Calculated properties

According to HSE03, Ga6RhLa [P4/mmm] has a density of states within about 0.2 eV of the Fermi level of 0.294 states/eV per atom.

At the LDA (VWN) level, Ti2SSeTe2 [P3m1] shows a density of states within about 0.2 eV of the Fermi level of 0.462 states/eV per atom.

According to rev-vdW-DF2, Ga2AuCu3Ca4 [Cm] (-1% biaxial strain parallel to (001)) has a density of states within about 0.2 eV of the Fermi level of 0.516 states/eV per atom.

At the LDA level, MnNi3Ga2 [P-3m1] shows a density of states within about 0.2 eV of the Fermi level of 0.602 states/eV per atom, a spin polarisation near the Fermi level of -28.88 % and a largest spin moment on one atom of 2.993 μB.

At the rev-vdW-DF2 level, WNb2Si6 [C222] (lattice parameters set to V2WSi6 values) shows a density of states within about 0.2 eV of the Fermi level of 0.299 states/eV per atom.

At the HSE06 level, CoLaSi2 [Cmcm] shows a density of states within about 0.2 eV of the Fermi level of 0.360 states/eV per atom, a spin polarisation near the Fermi level of 6.44 % and a largest spin moment on one atom of 1.072 μB.

At the HSE06 level, LaBaTe2 [R-3m] (+2% biaxial strain parallel to (0001)) shows a density of states within about 0.2 eV of the Fermi level of 0.443 states/eV per atom, a mean Fermi velocity of 5.874 10⁵ m/s, an energy relative to the unstrained cell of 5.360 meV/atom and a mean in-plane stress, positive in tension of 1.073 GPa.

According to WC, HfTe [P-6m2] (at 8 GPa) has a density of states within about 0.2 eV of the Fermi level of 0.116 states/eV per atom.

According to HSE12s, SrMgZnSi2 [I-4m2] (on the lattice of SrAgZnSi2) has a density of states within about 0.2 eV of the Fermi level of 0.133 states/eV per atom.

At the rev-vdW-DF2 level, BiHgRb2 [Cmcm] shows a density of states within about 0.2 eV of the Fermi level of 0.571 states/eV per atom.

At the LDA level, Ba2Ni2In [R-3m] (at 4 GPa) shows a density of states within about 0.2 eV of the Fermi level of 1.042 states/eV per atom.

At the HSE06 level, Ag2MgBaSi [I-4m2] shows a density of states within about 0.2 eV of the Fermi level of 0.301 states/eV per atom, a shear modulus (Hill average) of 16.36 GPa, a Young's modulus (Hill average) of 44.08 GPa, an elastic constant C11 of 93.31 GPa, an elastic constant C12 of 16.24 GPa and an elastic constant C13 of 37.62 GPa.

According to HISS, AlIn3NSb3 [Amm2] has a density of states within about 0.2 eV of the Fermi level of 0.106 states/eV per atom.

According to rMS-RPBEl, Al2AuNb [P4/mmm] (-2% biaxial strain parallel to (100)) has a density of states within about 0.2 eV of the Fermi level of 0.353 states/eV per atom, a mean Fermi velocity of 4.868 10⁵ m/s, an energy relative to the unstrained cell of 10.23 meV/atom and a mean in-plane stress, positive in tension of -4.965 GPa.

At the LDA (VWN) level, MoC [Cmcm] shows a density of states within about 0.2 eV of the Fermi level of 0.508 states/eV per atom and a mean Fermi velocity of 5.783 10⁵ m/s.

At the PBEsol level, AlRh2Mo [I4/mmm] shows a density of states within about 0.2 eV of the Fermi level of 0.947 states/eV per atom, a mean Fermi velocity of 2.633 10⁵ m/s, a spin polarisation near the Fermi level of -1.96 %, a shear modulus (Hill average) of 73.29 GPa, a Young's modulus (Hill average) of 200.0 GPa and an elastic constant C11 of 288.9 GPa.